We ran r2SCAN+rVV10+SOC on tetragonal Pd<sub>2</sub>AgCu<sub>3</sub>(1 0 1) surface (P4/mmm) (11.4-Å-thick slab) and found that its work function is 4.61 eV.